First-principles data

Task: estimate the r2SCAN+rVV10 shifted to the HSE06 gap result for Bi2AsS2 (C2/m, monoclinic).
Answer: refractive index at long wavelengths 3.90, electronic permittivity 15.2, refractive index at 589 nm 4.35, birefringence at long wavelengths 0.118, birefringence at 589 nm 0.730 and onset of direct absorption at 1 per μm 0.85 eV

Task: estimate the r2SCAN shifted to the HSE06 gap + SOC result for NaIF6 (R-3, rhombohedral).
Answer: refractive index at long wavelengths 1.62, electronic permittivity 2.64, refractive index at 589 nm 1.66, birefringence at long wavelengths 0.003, birefringence at 589 nm 0.001 and Abbe number 23

Q: What does r2SCAN+rVV10 shifted to the HSE06 gap give for NiS2C2N2 (C2/m, monoclinic)?
A: The refractive index at long wavelengths is 2.15, the electronic permittivity is 4.63, the refractive index at 589 nm is 2.26, the birefringence at long wavelengths is 0.632, the birefringence at 589 nm is 0.709 and the Abbe number is 13.

Task: estimate the r2SCAN+rVV10 shifted to the HSE06 gap result for Ca3Na2I8 (C2/m, monoclinic).
Answer: refractive index at long wavelengths 1.88, electronic permittivity 3.54, refractive index at 589 nm 1.93, birefringence at long wavelengths 0.008, birefringence at 589 nm 0.008 and Abbe number 25

Task: estimate the r2SCAN shifted to the HSE06 gap result for SnMn2S4 (Cmmm, orthorhombic).
Answer: refractive index at long wavelengths 2.61, electronic permittivity 6.79, refractive index at 589 nm 2.79, birefringence at long wavelengths 0.058, birefringence at 589 nm 0.065 and onset of direct absorption at 1 per μm 2.48 eV

Task: estimate the r2SCAN shifted to the HSE06 gap result for GaScCa2S5 (Cmc21, orthorhombic).
Answer: refractive index at long wavelengths 2.38, electronic permittivity 5.67, refractive index at 589 nm 2.51, birefringence at long wavelengths 0.042, birefringence at 589 nm 0.060 and Abbe number 14

Q: What does r2SCAN shifted to the HSE06 gap give for Cu2La2CaO6 (I4/mmm, tetragonal)?
A: The refractive index at long wavelengths is 2.29, the electronic permittivity is 5.27, the refractive index at 589 nm is 2.44, the birefringence at long wavelengths is 0.344, the birefringence at 589 nm is 0.489 and the Abbe number is 9.7.

Q: What does r2SCAN+rVV10 shifted to the HSE06 gap give for C18H14Cl4N2O6 (P-1, triclinic)?
A: The refractive index at long wavelengths is 1.81, the electronic permittivity is 3.28, the refractive index at 589 nm is 1.87, the birefringence at long wavelengths is 0.377, the birefringence at 589 nm is 0.436 and the Abbe number is 18.